Simulation summary

HSE06 gives the Y<sub>Sr</sub> defect in rhombohedral SrLaSbTe (R3m, no. 160) a (+/0) donor level above the valence band of 0.90 eV and a (+/0) donor level below the conduction band of 0.01 eV. r²SCAN+rVV10 gives a tetragonal PrSbTe(001) slab (P4/nmm, no. 129) (top layer Te, then Pr) a displacement of surface tellurium atoms away from the middle of the slab of 0.06 Å. r²SCAN with HSE06 band edges gives the Li<sub>Mg</sub> defect in wurtzite-derived Mg<sub>2</sub>PN<sub>3</sub> (remark: further charges may be stable) an unpaired electron number in the q = 0 state of 1 and an unpaired electron number in the q = -1 state of 0.00. r²SCAN predicts that the (100) surface of monoclinic Cs<sub>3</sub>(HSeO<sub>4</sub>)(SeO<sub>4</sub>) (P2<sub>1</sub>/m, no. 11) (top layer 2 Cs, then 2 O) has a direction-averaged surface stress (tensile positive) of -0.1 N/m. DD-RSH-CAM gives the V<sub>O</sub> defect in rhombohedral KErO<sub>2</sub> (R-3m, no. 166) (remark: further charges may be stable; 4f levels left out) a (2+/+) double donor level above the valence band of 3.77 eV, a (2+/+) double donor level below the conduction band of 3.57 eV, a (+/0) donor level above the valence band of 5.36 eV and a (+/0) donor level below the conduction band of 1.98 eV. r²SCAN with HSE06 band edges gives the V<sub>H</sub> defect in monoclinic Ba(ClO<sub>3</sub>)<sub>2</sub>·H<sub>2</sub>O (C2/c, no. 15) a (+/0) donor level above the valence band of 1.36 eV, a (+/0) donor level below the conduction band of 5.74 eV, a (0/−) acceptor level above the valence band of 3.01 eV and a (0/−) acceptor level below the conduction band of 4.09 eV. r²SCAN gives a monoclinic KAu(SO<sub>4</sub>)<sub>2</sub>(100) slab (C2/c, no. 15) (top layer O, then S, O and O, from the bulk band edges) an electron affinity (EA) of 7.20 eV. r²SCAN predicts that an orthorhombic PrCrB<sub>4</sub>(100) slab (Pbam, no. 55) (top layer B, then B and PrCrB) (remark: 4f moments left out) has a local magnetic moment of the topmost Cr atoms of 1.50 Bohr magnetons. r²SCAN gives Ta2Mo2C3 (C2/m) a DOS at E<sub>F</sub> with SOC of 0.40 per eV per atom. r²SCAN+rVV10 with HSE06 band edges predicts that the N<sub>Te</sub> defect in rhombohedral BiSiTe<sub>3</sub> (R-3, no. 148) has a (0/−) acceptor level above the valence band of 0.02 eV and a (0/−) acceptor level below the conduction band of 1.22 eV. r²SCAN predicts that an orthorhombic Ti<sub>6</sub>Mn<sub>5</sub>Pt(001) slab (Immm, no. 71) (top layer Ti<sub>2</sub>MnPt, then Ti<sub>2</sub>Mn<sub>2</sub>) has an electron work function of 4.36 eV. r²SCAN predicts that Mo and W on each other's sites in W3Mo (P4/mmm) (charge: 0) has a ΔE for site exchange of a nearby atom pair of 0.00 eV. r²SCAN predicts that a tetragonal Hf<sub>2</sub>ZrAl(101) slab (P4/mmm, no. 123) (top layer a half layer of HfAl, then HfZr) has a surface formation energy of 2.07 J/m2. r²SCAN gives a rhombohedral MgIr<sub>3</sub>Si<sub>7</sub>(10-11) slab (R-3c, no. 167) (top layer a half layer of IrSi, then Si, Si, IrSi and Si) an electron work function of 4.70 eV. r²SCAN gives the (013) surface of Mg6Ge2Si (Immm) (ending in 3 Mg over Ge2Si, from the bulk band edges) an ionization potential (IP) of 3.23 eV. HSE06 predicts that C on O's site next to interstitial Cu in alpha-Al2O3 (R-3c) (remark: C_O–Cu_i(+7) may not be converged; the host may rearrange around C_O–Cu_i(+7); a level of C_O–Cu_i may be missing) has a magnetic moment (q = +7) of 0 Bohr magnetons.